First-principles data

Crystal & System & Functional & Result \\
\hline
[Si(C$_9$H$_6$NO)(OH)$_3$] (solvent: water) & trigonal bipyramidal, singlet, ligand bound by 1 phenolic O and 1 ring N; ligand, in any protonation state: 8-hydroxyquinolinate & ωB97M-V/SMD//B3LYP-D4 with no outer waters & IAO charge on Si 1.86 e; intrinsic atomic orbital charge on the 8-hydroxyquinolinate ligand -0.29 e; IAO charge per coordinated OH group (avg.) -0.52 e; max q$_{IAO}$(H) 0.411 e \\
[SiF(OH)$_3$] (solvent: water) & tetrahedral geometry, singlet state & ωB97M-V/SMD//B3LYP-D4 with no outer waters & IAO charge on Si 2.03 e; q$_{IAO}$(F ligand) -0.59 e; IAO charge per coordinated OH group (avg.) -0.48 e; max q$_{IAO}$(H) 0.435 e \\